Simulation summary

Formula, Space group, System, Functional, Remark, Result
CrB-type YSi, Cmcm, "point defect Sn_Si, sublattice concentration 1/16", HSE06, -, density of states within about 0.4 eV of the Fermi energy 0.415 states/eV per atom
orthorhombic In3Al2Sb5 (indium aluminum antimonide), Imm2, "(100)-oriented surface, 4.5 Å thick film", PBEsol, -, valence band maximum below the vacuum level 4.95 eV
orthorhombic PbO2 (lead oxide), Pnma, "point defect Ru_Pb, sublattice concentration 1/8", LDA, doubtful: it includes the strain energy of another functional's geometry, ΔE_sub -1.00 eV
Sn2NiF6, P-3, "sheet, 2 layers", r²SCAN+rVV10, -, electron band mass 2.26 mₑ
Heusler AlNi2Hf, -, -, r²SCAN+SOC, -, density of states within about 0.4 eV of the Fermi energy 0.640 states/eV per atom
rhombohedral Ta3C2 (tantalum carbide), R-3m, "(11-20)-oriented surface, 9.4 Å thick film", HSE06, doubtful: it includes the strain energy of another functional's geometry, E_surf 3.79 J m⁻²
tetragonal Y2CdGe2 (yttrium cadmium germanide), P4/mbm, "point defect Hg_Cd, sublattice concentration 1/6", PBEsol, -, ΔE_sub 0.04 eV
orthorhombic BaCu2HfSe4 (barium copper hafnium selenide), I222, "(010)-oriented surface, 11.5 Å thick film", HSE06, -, computed smallest direct gap 2.482 eV
Sn2Si3, I-4m2, "Bi substituting for Sn (site 2 of 3), 1 in 12", PBEsol, -, ΔE_sub 1.00 eV
orthorhombic HfBa2OS3, Immm, "(010)-oriented surface, 12.4 Å thick film", LDA, -, CBM depth below vacuum 3.19 eV
tetragonal Ca-Cu-Al compound CaCu2Al2, I4/mmm, "point defect Ge_Al, sublattice concentration 1/10", HSE06, -, density of states within about 0.4 eV of the Fermi energy 0.367 states/eV per atom
hexagonal Zr-Zn compound ZrZn3, P6_3/mmc, "(0001)-oriented surface, 6.5 Å thick film", WC, doubtful, density of states within about 0.2 eV of the Fermi energy 0.664 states/eV per atom
tetragonal Nb-V-W compound NbV5W4, P4/mmm, "(101)-oriented surface, 12.0 Å thick film", HSE06, -, density of states within about 0.2 eV of the Fermi energy 0.645 states/eV per atom
cubic CaCu3Sn4O12 (calcium copper tin oxide), Im-3, "neutral point defect V_Sn, 40-atom supercell", DD-r²SCANH, doubtful, computed largest gap near EF 1.318 eV
Ti6Bi2P (titanium bismuth phosphide), -, "(10-10)-oriented slab, thickness t ≈ 12 Å (ordered-cell indices), Zr substitution at the outermost Ti sites", HSE06, "doubtful: the average over energy may be far from the value at the Fermi level itself, and can even change the other way", density of states within about 0.2 eV of the Fermi energy 0.464 states/eV per atom
monoclinic MgLiCl2Br, P2_1/m, "(100)-oriented surface, 12.5 Å thick film", HISS+SOC, -, valence band maximum below the vacuum level 8.43 eV